Calculated properties

Q: What does r²SCAN+rVV10 give for Te substituting for S (site 5 of 5) in Mg2Cd2ZnS5 [Imm2] (1 in 15)?
A: The calculated widest gap near the Fermi level is 2.262 eV and the calculated gap between filled and empty levels is 2.262 eV.

Q: What does r2SCAN give for the (10$\bar{1}$0) surface plane of barium zirconate [R$\bar{3}$c, no. 167] (5.1 Å film)?
A: The ionization energy is 4.5 eV.

Task: estimate the r2SCAN result for the (10$\bar{1}$0) surface plane of hexagonal InNi$_{3}$ (9.1 Å film).
Answer: density of states within about 0.2 eV of the Fermi level 0.847 states/eV per atom, spin polarisation near the Fermi level -38.20 % and largest spin moment on one atom 0.588 μB

Task: estimate the optB88-vdW result for the (010) surface plane of AsBa$_{2}$HgSb [P2$_{1}$/m, no. 11] (9.4 Å film).
Answer: calculated band gap 0.8 eV